Calculations on a Sb atom (in C8H24GeO2SbSi2; bonded to Ge and 2 Si) of the adsorbed product of the step O-Ge(OMe)3* + Sb(SiMe3)3 → O-Ge(OMe)2(Sb(SiMe3)2)* + SiMe3(OMe) (earlier: Ge(OMe)4 binds at O-H and loses OMe as MeOH) on SiO2(101) (α-cristobalite, single SiOH: 4.9 nm⁻²) (coverage 0.61 per nm²) with PBEsol ΔSCF on r2SCAN+rVV10 geometries (remark: its lab check passed, but had no case like this; its calibration, in a metal, may not carry over; the product may have lower forms; less sure, as electrons probably drifted into a level that the hole pulls down) yield a Sb 3d5/2 core ionization energy (relative to the vacuum level of the surface with no adsorbate, calibrated using one experimental peak) of 534.07 eV.